DFT results

Q: What does optB88-vdW give for NbMnLiO$_4$ (Imma) (remark: not the ground state)?
A: The net magnetization is 0.53 μ_B/atom.

Q: What does LDA (VWN) give for PdFe$_2$Mn (Pmmm) (on the lattice of MnFe2Ni)?
A: The net magnetization is 0.00 μ_B/atom.